At the r²SCAN+rVV10 on r²SCAN geometries level, an Ru atom dissolved interstitially in amorphous MgAl2O4 (EF = E_CBM − Eg/2) (remark: not checked against measurements; a learned potential made the glass) shows an energetically favored charge state of 1 e.
At the harmonic transition-state theory on RPBE//rev-vdW-DF2 level, the surface reaction of acac ligands with adsorbed HCOOH to adsorbed Hacac and HCOO on Ir(100) (Hacac: acetylacetone (enol), acac: acetylacetonate) (remark: the barrier may be too low, as DFT didn't follow the whole path) shows a log10 of the reverse rate constant in s⁻¹ at 300 °C, per site at unit coverages of 4.7.
At the HSE06 at r²SCAN's lattice level, O on N's site next to Sc on Al's site in wurtzite AlN (P63mc) (charge -1, Cs symmetry) shows an interatomic distance d_O–Al from the defect O, averaged over 2 adjacent Al atoms of 1.779 Å.
According to HISS + one-dimensional multiphonon theory with HSE06 coupling, O on C's site next to a vacancy of C in 4H-SiC (P63mc) (on the hexagonal site of C and the quasi-cubic site of C, net spin 0 μB at charge 0 and 1 μB at charge -1, in a metastable form at charge 0) (remark: such values missed their lab check badly, and real capture can be far faster) has a direct nonradiative multiphonon electron capture cross section at T = 300 K, initial charge state 0 of 2.1e-15 cm².
At the RPBE//r²SCAN+rVV10 level, the etch step (*N)3SiF + HCl(g) → (*N)2SiClF + *NH (HCl breaking the Si-N back bond) on a-Si3N4 surface at coverages of 4.3 nm⁻² for NH2 and 4.3 nm⁻² for NH (attack on the 1.73 Å bond of the Si with pre-reaction bonds to F (1.60 Å) and N (1.73, 1.76, 1.78 Å), in a cell of 1.16 nm²) (remark: not checked against measurements; one patch of a glass that a learned potential made; one site of one small amorphous model; the surface is metastable, as it has a lower form) shows a reaction energy at the most favourable site found (product relative to separated reactants) of -0.83 eV.
According to DFT (r2SCAN), an Ta atom dissolved interstitially in amorphous Al2O3 (charge q = +3, EF − E_VBM = Eg/2, mean of the per-cell minimum-energy sites) (remark: not checked against measurements; a learned potential made the glass) has a solution energy referenced to bulk Ta of 1.46 eV and a formation energy with μ_Ta set to the energy of an isolated Ta atom of -6.46 eV.
At the DFT (r2SCAN) level, the (311) surface of ruthenium aluminide (Pm-3m, no. 221) (Al atom 1.71 Å below the top atom on the Al termination, 16.2 Å thick (1×1) slab with opposite Ru and Al terminations, cut between layers 0.45 Å apart and relaxed) (remark: r2SCAN probably overstates the clean faces' magnetism) shows a vertical shift from the bulk lattice site (positive towards the vacuum) of -0.08 Å, an in-plane shift Δr∥ from the bulk lattice site of 0.03 Å, a Bader charge of 1.92 e, a d_min(Al-Ru) of 2.544 Å and an atomic magnetic moment of 0.02 μB.
At the RPBE level, titanium trialuminide (I4/mmm, no. 139) (D022 structure, shear on the (010) plane in the [100] direction, remaining stresses relaxed to zero) shows a τ_true(γ = 1.4%) of 1.69 GPa, a τ_true(γ = 3.5%) of 4.19 GPa, a τ_true(γ = 7%) of 8.16 GPa, a τ_true(γ = 10.5%) of 11.7 GPa, a τ_true(γ = 14%) of 14.6 GPa and a τ_true(γ = 17.5%) of 16.7 GPa.
According to G0W0@r²SCAN + r²SCAN relaxation energies, vanadium (V, which isn't a vacancy) on Al's site in ScAl7N8 (Cm) (an ordered alloy, on the 2a site with 4 N neighbours at a mean 1.91 Å) (remark: less sure for a partly filled d or f shell; the host's gap may be too narrow; not converged with the cell's size; not checked against measurements) has a trap level Et − Ev (2+/1+) of 1.92 eV.
According to HSE06 ΔSCF on r²SCAN+rVV10 geometries, a Ga atom (bonded to 3 C, and to N of the surface) of intact adsorbed GaEt3 on Si(100)-(2×1) slab with one NH2 at the same end of every dimer in a row and one H at the opposite end (θ = 0.85 nm⁻²) (remark: not checked against measurements) has a ΔEB(Ga 2p3/2) referenced to Ga bonded to 3 C in gas-phase Ga(C2H5)3 of -2.77 eV.
At the DD-PBE0 on HSE06 geometries level, Sc on Zr's site next to Y on Zr's site in monoclinic ZrO2 (P21/c) (charge -1, spin 1/2, about C1 symmetry, nucleus: Y with 7 O at 2.16 to 2.36 Å, part of the defect, 2.36 Å from the atom with the most spin) (remark: this charge is never the stable one) shows a local spin population from Voronoi analysis of -0.005 electrons.
At the DFT (PBEsol) level, the band of the Si-O stretch of O bonded to Hf and Si (mixed with the Hf-O stretch of O bonded to Hf and Si; one mode per cell) at the reacting site before the step O-Hf(OMe)3* → O-HfH(OMe)2* + H2C=O (earlier: Hf(OMe)4 monomer binds at O-H and loses OMe as MeOH) on (101) surface of α-cristobalite SiO2 with 4.9 Q³ silanols/nm² (A_cell = 1.6 nm²) (remark: not checked against measurements; rough, from few k-points) shows a total in-plane IR intensity per cell (both components added) of 180 km/mol.
At the r²SCAN with half a core hole level, an O atom (of a hydroxyl; neighbours Zn at 1.91 Å (which has 4 O), In at 2.16 Å (5 O), In at 2.17 Å (6 O); H at 1.073 Å; 1.07 Å from the defect) at interstitial H (charge +1; as a hydroxyl; nearest metals Zn at 2.4 Å, Zn at 2.5 Å, In at 2.6 Å, In at 2.7 Å and In at 2.7 Å) in amorphous In-Zn oxide (In:Zn = 1:3) (remark: such values missed their lab check; a learned potential made the glass) shows an O K-edge XANES onset shift (same atom, with defect minus without) of 1.72 eV and an O K-edge XAS centroid shift vs. the same atom in the defect-free structure of 1.75 eV.
At the HSE06 on r²SCAN geometries level, a Zn atom (bonded to 4 O; 3.41 Å from the defect) at an O vacancy with one H 2.9 Å away (charge -1; as H on metal; the missing O was bonded to 1 Ga and 2 Zn; the metals nearest to the vacant site are Ga at 1.5 Å, Zn at 1.7 Å, Zn at 1.8 Å, Zn at 2.7 Å and Ga at 3.3 Å) in amorphous In-Ga-Zn oxide (In:Ga:Zn = 1:3:6) (remark: such values missed their lab check; a learned potential made the glass; metals trap two of the electrons, and in HSE06 such forms are almost never as stable as charge +1) shows a C_Q(⁶⁷Zn) of -24.1 MHz.
At the r²SCAN+rVV10 level, a gain peak (mostly the rock of CH3 bonded to N; the higher in wavenumber of 2 such) in the infrared difference spectrum (after less before, reacting groups only, field normal to the surface, 20 cm-1 line width) of the step Hf(NMe2)4 → Hf(NMe2)3* + NMe2* on clean p(2×2)-reconstructed Ge(100) surface with asymmetric dimers (A_cell = 1.3 nm²) (remark: not checked against measurements; the product may have lower forms) shows an infrared intensity per cell of a single line as high as the gain peak of 14 km/mol.
At the DD-PBE0 on HSE06 geometries level, the carbon–carbon complex (CO–CAl) in alpha-aluminum oxide (R-3c, no. 167) (charge 0, spin 1/2, about C1 symmetry, nucleus: C with 1 C at 1.34 Å and 2 O at 1.36 to 1.37 Å, part of the defect, 1.34 Å from the atom with the most spin) shows a ¹³C Fermi contact term a of -40.6 MHz, an axial component b of the carbon-13 hyperfine tensor (A∥ = a + 2b) of -4.47 MHz and a local spin population from Voronoi analysis of 0.001 electrons.
At the PBEsol ΔSCF on r²SCAN+rVV10 geometries level, a Cl atom (bonded to W, and to 2 Ru of the surface) of intact adsorbed WOCl4 on Ru(0001)-p(2×2)-O (θ = 1/4, hcp sites) (θ = 0.99 nm⁻²) (remark: its lab check passed, but had no case like this; at best metastable, as a reacted form is lower) shows a Cl 2p3/2 binding energy (referenced to the Fermi level, calibrated to one measured line) of 199.05 eV.
At the r²SCAN with semicore states level, a Ga atom (bonded to 4 O at 1.81 to 1.92 Å) in non-crystalline Ga-Zn oxide of metal composition Ga:Zn = 2:1 (quenched structure 7, no defects) (remark: such values missed their lab check; a learned potential made the glass) shows a ⁷¹Ga quadrupole coupling constant (C_Q) of -25.4 MHz.
According to LAK on r²SCAN geometries, an O atom (bonded to 4 In; 3.81 Å from the defect) at an O vacancy holding one H (charge +1; as H on metal; the missing O was bonded to 4 In; nearest metals In at 2.2 Å, In at 2.3 Å, In at 2.3 Å, In at 2.6 Å and In at 3.9 Å) in non-crystalline In2O3 (remark: such values missed their lab check; a learned potential made the glass; the sign means little, as η is near 1) has a C_Q (e²qQ/h) of ¹⁷O of -2.53 MHz.
At the DFT (r2SCAN) level, Fe on Ga's site next to interstitial F in wurtzite GaN (P63mc) (net spin 3 μB at charge +1 and 4 μB at charge 0, in a metastable form at charge 0) (remark: the same atoms are lower as another defect; may be a broken-symmetry spin state; the pair isn't bound at some charges; from an extrapolated curve; such barriers missed their lab check, and real ones can be far lower) shows a Marcus barrier height for electron trapping at the defect with charge +1 of 1.01 eV, a classical barrier to hole trapping by the defect in charge state 0, from configuration-coordinate curves of 0.04 eV and a nonradiative hole capture barrier in the Marcus approximation, charge state 0 before capture of 0.05 eV.
According to G0W0@ωB97X-D3(BJ)//ωB97X-D3(BJ), gaseous RuH(iPr-amd)(CO)2 (name: dicarbonyl(N,N'-diisopropylacetamidinato)hydridoruthenium) (remark: not checked against measurements) has a BE of occupied level 7 (levels counted from the highest, degeneracies grouped) of 11.7 eV, a BE of occupied level 8 (levels counted from the highest, degeneracies grouped) of 12.1 eV, a BE of occupied level 9 (levels counted from the highest, degeneracies grouped) of 12.4 eV, a BE of occupied level 10 (levels counted from the highest, degeneracies grouped) of 12.7 eV, a BE of occupied level 11 (levels counted from the highest, degeneracies grouped) of 12.9 eV and a BE of occupied level 12 (levels counted from the highest, degeneracies grouped) of 13.6 eV.
At the ωB97M-V//ωB97X-D3(BJ) level, the gas-phase dissociation Ru(NMe2)3⁺ → Ru(NMe2)2 + NMe2⁺ (rearranged) (remark: not checked against measurements) shows an energy change on dissociation at 0 K of 2.25 eV.
At the DFT (r2SCAN) level, ruthenium at the gold position (RuAu) in purple gold (Fm-3m, no. 225) shows a QTAIM atomic charge q(Ru) of -4.71 e, a μ(Ru) of 0 μB, a defect relaxation volume of -1.9 Å³ and a d_min(Ru-Al) of 2.50 Å.
According to HISS, tungsten at the hafnium position (WHf) in ferroelectric orthorhombic hafnia (net magnetization 2 μB (q = 0), 3 μB (q = -1)) (remark: a lower electronic state was found; such values missed their lab check) has a vertical photoionisation energy for electron release from charge state -1 of 3.01 eV, a classical (Franck-Condon) emission energy for radiative hole capture at charge -1 of 3.96 eV and a vertical optical transition energy for hole ionization at q = 0 of 6.97 eV.